{"compound": "Li2CuIn2AlTe6", "space_group": "I-42d", "system": "gap: HSE06, wavelength: 248, thickness: 500", "method": "r2SCAN with independent particles and HSE06's gap, where absorption reaches 1 per μm", "absorption onset (α = 1 μm⁻¹) [eV]": 2.11}
{"compound": "ordered Zr₀.₅Ti₀.₅VO₃", "space_group": "R3, rhombohedral", "method": "r2SCAN+U with independent particles and r2SCAN+U's gap, where absorption reaches 1 per μm", "remark": "by direct transitions alone, 0.11 eV above the indirect gap", "absorption onset (α = 1 μm⁻¹) [eV]": 1.41}
{"compound": "ZnSi7As2", "space_group": "I-4m2", "method": "r2SCAN with independent particles and HSE06's gap, where absorption reaches 1 per μm", "remark": "0.83 eV above the gap", "absorption onset (α = 1 μm⁻¹) [eV]": 1.56}
{"compound": "Al₃B₂Li₅Te₁₀", "space_group": "I4̄, tetragonal", "system": "gap: own, wavelength: 532, thickness: 500", "method": "r2SCAN with independent particles and B3LYP's gap, where absorption reaches 1 per μm", "remark": "by direct transitions alone, 0.37 eV above the indirect gap", "absorption onset (α = 1 μm⁻¹) [eV]": 3.62}
{"compound": "CsIn₃S₅", "space_group": "P2₁/c, monoclinic", "method": "an independent-particle absorption spectrum (r2SCAN+rVV10, shifted to HSE06's gap)", "absorption onset (α = 1 μm⁻¹) [eV]": 3.13, "static birefringence Δn (IPA)": 0.083, "polarization-dependent absorption edge shift [eV]": 0.19, "static refractive index in the independent-particle approximation": 2.15, "high-frequency dielectric constant ε_∞ in the independent-particle approximation": 4.60, "calculated blueshift of the optical absorption onset from the electronic band gap [eV]": 0.09}
{"compound": "Lu₃NaO₁₂Rb₄Ta₂", "space_group": "P2₁2₁2, orthorhombic", "system": "gap: HSE06, wavelength: 589, thickness: 500", "method": "r2SCAN with independent particles and HSE06's gap, where absorption reaches 1 per μm", "absorption onset (α = 1 μm⁻¹) [eV]": 5.47}
{"compound": "O₁₅SrV₁₀", "space_group": "Cmce, orthorhombic", "method": "r2SCAN+U with independent particles and r2SCAN+U's gap, where absorption reaches 1 per μm", "remark": "by direct transitions alone, 0.05 eV above the indirect gap", "absorption onset (α = 1 μm⁻¹) [eV]": 0.89}
{"compound": "Dy6ZnTiO12", "space_group": "Cm", "system": "gap: HSE06, wavelength: 589, thickness: 500", "method": "r2SCAN with independent particles and HSE06's gap, where absorption reaches 1 per μm", "remark": "by direct transitions alone, 0.18 eV above the indirect gap", "absorption onset (α = 1 μm⁻¹) [eV]": 5.32}
{"compound": "cubic scandium sesquioxide", "space_group": "Ia3̄, cubic", "system": "gap: HSE06, wavelength: 589, thickness: 500", "method": "r2SCAN with independent particles and HSE06's gap, where absorption reaches 1 per μm", "remark": "0.56 eV above the gap", "absorption onset (α = 1 μm⁻¹) [eV]": 6.29}
{"compound": "Br₃O₃Ta₂", "space_group": "Pmmm, orthorhombic", "system": "gap: G0W0, wavelength: 589, thickness: 500", "method": "r2SCAN with independent particles and G0W0's gap, where absorption reaches 1 per μm", "remark": "by direct transitions alone, 0.12 eV above the indirect gap", "absorption onset (α = 1 μm⁻¹) [eV]": 2.45}
{"compound": "Cu₆Ge₂HI₇", "space_group": "P3m1, trigonal", "method": "r2SCAN with independent particles and HSE06's gap, where absorption reaches 1 per μm", "absorption onset (α = 1 μm⁻¹) [eV]": 1.06}
{"compound": "titanium(IV) oxide", "space_group": "Pbcn, orthorhombic", "system": "gap: HSE06, wavelength: 589, thickness: 500", "method": "r2SCAN with independent particles and HSE06's gap, where absorption reaches 1 per μm", "absorption onset (α = 1 μm⁻¹) [eV]": 4.08}
{"compound": "CuO₃Sc", "space_group": "R3c, rhombohedral", "method": "r2SCAN+U with independent particles and r2SCAN+U's gap, where absorption reaches 1 per μm", "remark": "by direct transitions alone, 0.16 eV above the indirect gap", "absorption onset (α = 1 μm⁻¹) [eV]": 1.33}
{"compound": "CdHg₂S₂Se", "space_group": "Cmc2₁, orthorhombic", "method": "r2SCAN+rVV10 with independent particles and HSE06's gap, where absorption reaches 1 per μm", "absorption onset (α = 1 μm⁻¹) [eV]": 0.87}
{"compound": "ZnAl3As3S", "space_group": "Pmn21", "system": "gap: own, wavelength: 589, thickness: 500", "method": "r2SCAN with independent particles and HSEsol's gap, where absorption reaches 1 per μm", "remark": "0.36 eV above the gap", "absorption onset (α = 1 μm⁻¹) [eV]": 2.69}
{"compound": "LaMgN₄NbZn", "space_group": "I4̄, tetragonal", "method": "r2SCAN with independent particles and HSE06's gap, where absorption reaches 1 per μm", "remark": "by direct transitions alone, 0.60 eV above the indirect gap", "absorption onset (α = 1 μm⁻¹) [eV]": 3.65}
{"compound": "calcium manganese oxide", "space_group": "R3̄, rhombohedral", "method": "r2SCAN+U with independent particles and r2SCAN+U's gap, where absorption reaches 1 per μm", "remark": "by direct transitions alone, 0.04 eV above the indirect gap", "absorption onset (α = 1 μm⁻¹) [eV]": 2.76}
{"compound": "O₈SiSn₆", "space_group": "F4̄3m, cubic", "method": "r2SCAN with independent particles and G0W0's gap, where absorption reaches 1 per μm", "remark": "by direct transitions alone, 0.50 eV above the indirect gap", "absorption onset (α = 1 μm⁻¹) [eV]": 3.37}
{"compound": "BNa₆O₈P₃", "space_group": "Imm2, orthorhombic", "method": "r2SCAN with independent particles and HSE06's gap, where absorption reaches 1 per μm", "absorption onset (α = 1 μm⁻¹) [eV]": 1.30}
{"compound": "GaLiSb₄", "space_group": "F222, orthorhombic", "method": "r2SCAN+rVV10 with independent particles and G0W0's gap, where absorption reaches 1 per μm", "remark": "by direct transitions alone, 0.26 eV above the indirect gap", "absorption onset (α = 1 μm⁻¹) [eV]": 1.12}
{"compound": "HgGe2Si2O7", "space_group": "P-1", "system": "gap: HSE06, wavelength: 589, thickness: 500", "method": "r2SCAN with independent particles and HSE06's gap, where absorption reaches 1 per μm", "remark": "by direct transitions alone, 0.17 eV above the indirect gap", "absorption onset (α = 1 μm⁻¹) [eV]": 4.50}
{"compound": "As₂Rb₂Ti", "space_group": "Ibam, orthorhombic", "system": "gap: own, wavelength: 589, thickness: 500", "method": "r2SCAN with independent particles and r2SCAN+rVV10's gap, where absorption reaches 1 per μm", "absorption onset (α = 1 μm⁻¹) [eV]": 0.63}
{"compound": "GaLiSSeSi₂", "space_group": "P3̄m1, trigonal", "method": "r2SCAN+rVV10 with independent particles and HSE06's gap, where absorption reaches 1 per μm", "remark": "0.94 eV above the gap", "absorption onset (α = 1 μm⁻¹) [eV]": 2.48}
{"compound": "LuBO3", "space_group": "P-62c", "system": "gap: HSE06, wavelength: 589, thickness: 500", "method": "r2SCAN with independent particles and HSE06's gap, where absorption reaches 1 per μm", "remark": "0.92 eV above the gap", "absorption onset (α = 1 μm⁻¹) [eV]": 6.71}